{"formula": "m-hafnium(IV) oxide", "case": "F_O-Sr_Hf associate, charge 0, spin 1/2, on the O site with 3 Hf at a mean 2.08 Å, about C1 symmetry, nucleus: Hf with 7 O at 2.03 to 2.27 Å, 3.91 Å from the atom with the most spin", "xc": "HSE06 hybrid DFT", "remark": "this charge is never the stable one; the isotropic part lacks core polarization", "Hf-177 isotropic HFCC [MHz]": 7.94, "axial part (A∥ − A_iso)/2 of the ¹⁷⁷Hf hyperfine tensor [MHz]": 3.34}